First-principles data

Mn at the Σ9 (221)[1-10] symmetric tilt grain boundary in fcc Cu (1.3 solute atoms per nm²) was studied in RPBE (remark: the same calculation in r2SCAN missed its lab check), where its lowest segregation energy E_seg,min with respect to the most stable solute site in bulk Cu (negative if bound) equals -0.04 eV.